## the gas-phase reaction Hf(NHtBu)(NMe2)3 → Hf(NH2)(NMe2)3 + Me2C=CH2
PBE0-D3(BJ) results
absolute value of the TS imaginary frequency: 718 1/cm
interatomic distance between carbon and hydrogen in the transition state, for the bond that breaks: 1.760 Å
interatomic distance between nitrogen and carbon in the transition state, for the bond that breaks: 1.577 Å
r‡(N···H), forming: 1.116 Å

## gas-phase reaction SiMe3(O2CH) → SiHMe3 + CO2
PBE0-D3(BJ) results
absolute value of the TS imaginary frequency: 436 1/cm
interatomic distance between carbon and hydrogen in the transition state, for the bond that breaks: 1.324 Å
interatomic distance between silicon and oxygen in the transition state, for the bond that breaks: 2.202 Å
r‡(Si···H), forming: 1.700 Å

## a 5-atom Pt cluster on Al(111)
r2SCAN+rVV10 results
remark: this method missed its lab check; reactions weren't searched for, so a lower one may exist
energy of the surface-bond-breaking configuration relative to the lowest-energy intact configuration: -3.23 eV

## β-Si3N4(10-10) with a mixed termination of 4.5 NH2 nm⁻² and 4.5 NH nm⁻², etch step (*N)3Si(OH) + H2O(g) → (*N)2Si(OH)2 + *NH (H2O breaking the Si-N back bond), A_cell = 1.32 nm²
r2SCAN+rVV10 results
remark: not checked against measurements
adsorption energy ΔE_ads of the unreacted species (more negative = more strongly bound): -0.62 eV
E(product) − E(separated reactants) at the best site found: -0.33 eV

## Cu2O(100) with 5.6 bridging OH per 100 Å² (model for the native oxide on copper), reaction [C6H6N]* + Hf(NMe2)4 → NMe2* + [C6H6N]Hf(NMe2)3 (Hf(NMe2)4 = tetrakis(dimethylamido)hafnium) at a full inhibitor layer of aniline (bound by aniline + OH* → C6H6N* + H2O; 4.2 per nm²), surface cell area 1.43 nm², p = 10 Pa
transition-state theory on rev-vdW-DF2//r2SCAN+rVV10 results
remark: not checked against measurements; a surface atom is drawn up, over an unknown barrier; an inhibitor lifts off the surface, over an unknown barrier; from a constrained structure, not a true saddle; the final products' energy is unknown; with estimated vibrations
log10 of the site-normalised net rate (s⁻¹) at 150 °C, parallel reactions not considered: -45.4
log10 of the site-normalised net rate (s⁻¹) at 250 °C, parallel reactions not considered: -37.8
log10 of the site-normalised net rate (s⁻¹) at 350 °C, parallel reactions not considered: -32.6

## gaseous Si(OH)(OtBu)2, name: bis(tert-butoxo)(hydroxo)silicon
binary-encounter-Bethe (BEB) theory on Hartree-Fock orbitals with an ωB97M-V threshold results
remark: not checked against measurements
electron-impact TICS at 50 eV: 25.2 Å²
electron-impact TICS at 70 eV: 27.4 Å²
electron-impact TICS at 100 eV: 27.2 Å²
electron-impact TICS at 200 eV: 22.1 Å²
electron-impact TICS at 500 eV: 13.2 Å²
electron-impact TICS at 1000 eV: 8.05 Å²

## dissociation of adsorbed HN(CH3)2 into adsorbed N(CH3)2 and H on Ru(0001)
optB88-vdW//rev-vdW-DF2 results
remark: the same calculation in rev-vdW-DF2 missed its lab check
activation energy from the adsorbed reactant: 1.17 eV
apparent activation barrier, referenced to the gas-phase reactant: -0.26 eV

## amorphous indium-zinc oxide (1:2 In:Zn), O vacancy holding two H (charge +1; as two H on metals; the missing O was bonded to 2 In and 2 Zn; nearest metals Zn at 1.9 Å, In at 2.1 Å, In at 2.3 Å, Zn at 3.0 Å and Zn at 3.4 Å)
LAK on r2SCAN geometries results
remark: not checked against measurements; a learned potential made the glass; this form is never the stable one in HSE06
In, Ga and H hyperfine-induced ESR width (SD of the full spectrum about its centre): 15.5 mT
square root of the second central moment of the full EPR spectrum due to In, Ga and H hyperfine interactions without the nucleus contributing most: 7.6 mT
unpaired-spin participation ratio relative to the cell size (about 160 atoms): 0.055

## monoclinic hafnia [P21/c, No. 14], Al diffusing interstitially, path: the lowest for long-range travel within one plane, charge +3
r²SCAN results
remark: not checked against measurements
E_m: 2.38 eV
pressure derivative of the migration barrier, dE_m/dP: 0.0 Å3
strain derivative of the migration barrier for biaxial strain in the (001) plane (tensile positive): -99 meV/%
strain derivative of the migration barrier for uniaxial stress along [100] (tensile strain positive): 73 meV/%

## elementary step *SiH3OC(CH3)(CHC(CH3)(O)) → *acac + *SiH3 over RuSi(110) (CsCl-type, Ru/Si-terminated), acac: acetylacetonate
harmonic transition-state theory on r2SCAN+rVV10//rev-vdW-DF2 results
remark: the same calculation in rev-vdW-DF2 missed its lab check on barriers; it probably has a faster way to split
common logarithm of the rate constant of the back reaction in s⁻¹ per site, at 300 °C and unit coverages: 6.7
reactive sticking coefficient at 300 °C (log10): 0.0

## Al3Sc(211) surface Al vacancy (L12, Al/Sc-terminated), bulk-terminated, minimum-surface-energy termination
r²SCAN results
remark: this method missed its lab check on pure metals' adatoms; a lower path may exist; uses lower magnetic states in which it wasn't relaxed
migration barrier across [01-1]: 2.41 eV
activation energy for diffusion perpendicular to [01-1] (formation + migration), stoichiometric crystal at 300 °C: 3.13 eV

## 0.5 ML O(3-fold hollow)/Mo(110)-(2×1), C atom (in C8H8O2Ru; bonded to 2 H and 2 C; one of 2 alike) of reacted tricarbonyl(1,3-cyclohexadiene)ruthenium (split into C8H8O2Ru (on Mo and O) and CO (on Mo)), surface coverage 0.89 nm⁻²
r2SCAN+rVV10 results
remark: other products may be lower
C-H bond length (min): 1.09 Å
longest C–H bond length: 1.10 Å
d_min(C–C): 1.51 Å
C-C bond length (max): 1.54 Å
height z (z = 0 at the top heavy atom of the adsorbate-free surface): 3.0 Å

## the reaction Co(C2H4)Cl* → CoCl* + C2H4* on Al/Co-terminated CoAl(110)
harmonic transition-state theory on RPBE//rev-vdW-DF2 results
remark: the program warned about an electronic state
common logarithm of the rate constant of the back reaction in s⁻¹ per site, at 300 °C and unit coverages: 4.2

## polar orthorhombic (Pca21) HfO2 with Y on 12.5% of the cation sites and Nb on 12.5% of the cation sites, stress-free boundary conditions, one quasirandom Hf24Y4Nb4O64 simulation cell, whole-cell polarization switching that swaps polar and spacer layers
r²SCAN results
remark: not checked against measurements
ΔE between final and initial polarization states, E_final − E_initial, with dopants kept on their original sites: -6.3 meV per formula unit
spontaneous polarization P_s (half the switched charge along c): 50.1 μC/cm²

## silicon (001)-2x1 passivated with chlorine except at the sites involved, reaction CH3* + H* → CH4(g) (recombinative desorption) at the two atoms of one dimer (Ge-CH3 and Ge-H), A_cell = 2.36 nm²
transition-state theory on rev-vdW-DF2//r2SCAN+rVV10 results
remark: r2SCAN+rVV10 missed its lab check on barriers
log₁₀(k/s⁻¹) for barrier crossing at 400 °C: -2.3
log₁₀(k/s⁻¹) for barrier crossing at 600 °C: 1.4
log₁₀(k/s⁻¹) for barrier crossing at 800 °C: 3.7
log₁₀(k/s⁻¹) for barrier crossing at 1000 °C: 5.3

## amorphous multicomponent oxide with In, Ga and Zn cations in a mole ratio of 4:2:3, O atom (neighbours Ga at 1.82 Å (which has 4 O), Ga at 1.83 Å (4 O), In at 2.20 Å (6 O)), pristine structure from quench run 3
r²SCAN results
remark: not checked against measurements; a learned potential made the glass
initial-state O 1s binding energy relative to the average for oxygen in the defect-free film: -0.41 eV